Cu2AlBS4 [I-4]; r2SCAN; formation energy -0.7 eV/atom
orthorhombic YSc<sub>3</sub>Ge<sub>8</sub> [C222]; HSE06; formation energy -0.4 eV/atom
tetragonal Cs<sub>2</sub>GeBr<sub>4</sub>ClI [I4mm]; AM05 (remark: doubtful: it includes the strain energy of another functional's geometry); formation energy -1.4 eV/atom
rhombohedral GeRhTe<sub>3</sub> [R-3]; MACE-MPA-0 (machine-learned potential) (remark: doubtful: it includes the strain energy of another functional's geometry); formation energy -0.3 eV/atom
tetragonal TaAu<sub>2</sub>Cu [P4/mmm]; HSE06 (remark: doubtful: it includes the strain energy of another functional's geometry); formation energy 0.0 eV/atom
orthorhombic Bi<sub>2</sub>S<sub>2</sub>Se [Immm]; LAK (remark: doubtful: it includes the strain energy of another functional's geometry); formation energy -0.3 eV/atom
monoclinic Zn<sub>4</sub>Si<sub>3</sub>GeO<sub>12</sub> [Cm]; PBEsol; formation energy -2.1 eV/atom
monoclinic HfTi<sub>3</sub>P<sub>5</sub> [Cm]; PET-MAD-S 1.6 (machine-learned potential); formation energy -1.1 eV/atom
triclinic HfZrGe<sub>2</sub>O<sub>8</sub> [P-1]; SevenNet-l3i5 (machine-learned potential); formation energy -2.4 eV/atom
tetragonal CaMgGa<sub>2</sub>Al [I-4m2]; MS0 (remark: doubtful: it includes the strain energy of another functional's geometry); formation energy -0.4 eV/atom
orthorhombic TiHf<sub>2</sub>NbO<sub>8</sub> [Cmmm]; HSE06 (remark: doubtful: it includes the strain energy of another functional's geometry); formation energy -3.3 eV/atom
monoclinic Ag<sub>3</sub>InP<sub>2</sub>O<sub>8</sub> [C2/m]; HSE06; formation energy -1.6 eV/atom